Simulation summary

Task: estimate the ωB97X-D3(BJ) result for gaseous V(NCO)4⁺ (singlet, cation of: tetrakis(isocyanato)vanadium).
Answer: V-N distance (center to ligand) 1.749 Å, smallest N-V-N angle 109 degrees and largest N-V-N angle 110 degrees

Task: estimate the LAK on r2SCAN geometries result for a Ga atom (neighbours O at 1.84, 1.85 and 1.99 Å; H at 1.56 Å; nearest metal Ga at 2.99 Å; 1.56 Å from the defect) at an O vacancy holding two H (charge 0; as two H on metals; the missing O was bonded to 2 Ga and 1 Zn; nearest metals Ga at 1.8 Å, Ga at 2.4 Å, Zn at 2.6 Å, Ga at 3.0 Å and Ga at 3.6 Å) in non-crystalline In–Ga–Zn oxide with [In]:[Ga]:[Zn] = 1:4:1 (remark: such values missed their lab check; a learned potential made the glass; includes a lasting rearrangement of the glass).
Answer: quadrupole coupling C_Q of ⁷¹Ga 26.9 MHz and field-gradient asymmetry η 0.75

Q: What does r2SCAN+rVV10 give for the band of the symmetric Si-C stretch of CH3 bonded to Si (one mode per cell) at the reacting site after the step O-H* + SiMe3(NMe2) → O-SiMe3* + HNMe2 on amorphous HfO2 with 6.7 OH per nm² (1.2 nm² cell) (remark: one small patch, and a learned potential made the glass; the product may have lower forms)?
A: The mean length of the stretching bonds is 1.875 Å and the Cartesian force constant between the bond's two atoms (along the bond) is 14.3 eV/Å².

Q: What does PBE0-D3(BJ)/SMD//B3LYP-D4 give for the aqueous cleavage of the Si-Si bond of Si(OH)3-Si(SiH3)3 (a cluster model of silicon) by F⁻ (3 further explicit waters, etchant at 1 mol/L, associative path) (remark: this method missed its lab check)?
A: The Gibbs energy of the reactant complex relative to the separated reactants (25 °C) is 9.6 kJ/mol, the Gibbs energy of the first transition state relative to the separated reactants (Si-F forms, 25 °C) is 47.3 kJ/mol, the Gibbs energy of the first intermediate relative to the separated reactants (adduct, 25 °C) is 26.9 kJ/mol, the Gibbs energy of the second intermediate relative to the separated reactants (with the bond broken and a new group on the center, 25 °C) is -7.8 kJ/mol, the Gibbs energy of the third transition state relative to the separated reactants (H transfer, 25 °C) is 5.0 kJ/mol and the Gibbs energy of the product complex relative to the separated reactants (25 °C) is -49.4 kJ/mol.